DFT-HSE06 run on monoclinic hafnia, Cu_Hf, charge -1, spin 1, about C1 symmetry, nucleus: Cu with 6 O at 1.92 to 2.31 Å, part of the defect and with the most spin (remark: transition-metal guests' couplings missed their lab check; the ground state is unsure; much of the isotropic part may be the PAW potential's error; the orbital term is left out, and may be large) finished: principal ⁶³Cu hyperfine value (smallest in size) = -272 MHz, principal ⁶³Cu hyperfine value (middle in size) = -280 MHz, principal ⁶³Cu hyperfine value (largest in size) = -334 MHz, core-polarization part of the isotropic ⁶³Cu hyperfine coupling = -158 MHz
r²SCAN-D4//ωB97X-D3(BJ) run on the gas-phase dissociative ionization e⁻ + RhCp(PMe3) → Rh(PMe3) + Cp⁺ + 2 e⁻ (remark: not checked against measurements; a ground state's spin is unsure) finished: thermochemical threshold energy at 0 K = 11.26 eV